Formula & Symmetry & System & Theory & Remark & Surface energy [J m⁻²] \\
\hline
IrMgGe(100) slab & P4/nmm & 12.2 Å thin film & MACE-MPA-0 (machine-learned potential) & - & 1.18 \\
Cu4NiCo(11-20) slab & P3m1 & 3.7 Å thin film & DFT (r2SCAN) & doubtful: it includes the strain energy of another functional's geometry & 2.00 \\
Mg3Au2In & P4/mmm & (101) surface, 12.5 Å film & DFT (PBEsol) & - & 1.00 \\
InPS2Se2(100) slab & C2 & 11.8 Å thin film & DFT (r2SCAN) & doubtful: it includes the strain energy of another functional's geometry & 0.35 \\
GaRuV(100) slab & I4mm & 10.5 Å thin film & DFT (r2SCAN) & - & 2.43 \\
Cs2SiH6 & Fm-3m & (110) surface, 5.9 Å film & DFT-LDA & doubtful: it includes the strain energy of another functional's geometry & 0.34 \\
Y6CSe5(010) slab & C2/m & 11.9 Å thin film & DFT (PBEsol) & - & 0.89 \\
InZnAuSc(110) slab & F-43m & 11.7 Å thin film & r2SCAN+SOC & doubtful: it includes the strain energy of another functional's geometry & 0.94 \\
W2SrBaO8(100) slab & I-4m2 & 11.8 Å thin film & HISS+SOC & doubtful: it includes the strain energy of another functional's geometry & 0.29 \\
MoV(100) slab & Pmmn & 9.2 Å thin film & DFT (PBEsol) & - & 3.38 \\
YGeBi(001) slab & Cmcm & 10.4 Å thin film & vdW-DF-cx & doubtful: it includes the strain energy of another functional's geometry & 0.88 \\
CuSr2Si(11-20) slab & R3m & 8.3 Å thin film & DFT (PBEsol) & - & 0.74 \\
AgFeSc2(110) slab & P4/mmm & 4.4 Å thin film & DFT (r2SCAN) & doubtful & 1.38 \\
Mo3Nb2(110) slab & P4/mmm & 6.7 Å thin film & hybrid DFT (HSE06) & doubtful: it includes the strain energy of another functional's geometry & 3.10 \\
LaCuO3 & P21/c & (001) surface, 12.5 Å film & HISS & doubtful: it includes the strain energy of another functional's geometry & 0.91 \\
famatinite-type In0.25Ga0.75N(100) slab & - & 11.6 Å thin film & HISS & doubtful: it includes the strain energy of another functional's geometry & 2.57 \\
Mn3P(100) slab & I-4 & 8.8 Å thin film & SevenNet-0 (machine-learned potential) & - & 2.17 \\
InZnZr4(100) slab & C2/m & 14.6 Å thin film & DFT (r2SCAN) & - & 2.18 \\
Sc4AsSe4 & I4/m & (001) surface, 10.8 Å film & DFT (r2SCAN) & - & 0.42 \\
BaScSi & P4/nmm & (100) surface, 7.2 Å film & DFT (PBEsol) & - & 0.95 \\
YCo4Sn2Ge4 & I-42m & (001) surface, 12.5 Å film & BEEF-vdW & doubtful: it includes the strain energy of another functional's geometry & 1.18 \\
MgPtPdAl & F-43m & (110) surface, 8.7 Å film & MACE-MPA-0 (machine-learned potential) & - & 1.05 \\
CoW(11-20) slab & R-3m & 8.0 Å thin film & CHGNet 0.3.0 (machine-learned potential) & - & 2.10 \\
Au3Pd(0001) slab & P63/mmc & 9.4 Å thin film & MS0 & doubtful: it includes the strain energy of another functional's geometry & 1.06 \\
Bi2SnHg(11-20) slab & R-3m & 6.6 Å thin film & rev-vdW-DF2 & - & 0.45 \\
Nb4AuSiC2 & P-6m2 & (11-20) surface, 4.8 Å film & HSEsol & doubtful: it includes the strain energy of another functional's geometry & 2.62 \\
CuSbS(010) slab & Pnma & 7.9 Å thin film & SOGGA & doubtful: it includes the strain energy of another functional's geometry & 0.47 \\
SrAgTaS4 & P21/m & (001) surface, 7.7 Å film & DFT (r2SCAN) & - & 0.39 \\
SnPd6Te2(100) slab & I4mm & 6.0 Å thin film & HSE12s & doubtful: it includes the strain energy of another functional's geometry & 0.87 \\
CoTiGe(10-10) slab & P63mc & 13.7 Å thin film & DFT-LDA & doubtful: it includes the strain energy of another functional's geometry & 2.84 \\
NiZrGe(001) slab & Pnma & 10.9 Å thin film & HISS & doubtful: it includes the strain energy of another functional's geometry & 2.72 \\
TiAu4 & I4/m & (100) surface, 12.9 Å film & MS-B86bl & doubtful: it includes the strain energy of another functional's geometry & 1.69 \\